Calculations on Ga<sub>6</sub>P<sub>2</sub>As<sub>3</sub>Sb (space group #115) (biaxial ε<sub>∥</sub> = +3%, (001) plane) with SevenNet-0 (machine-learned potential) yield a lowest optical phonon at the zone centre (negative if imaginary) of 42.66 cm⁻¹.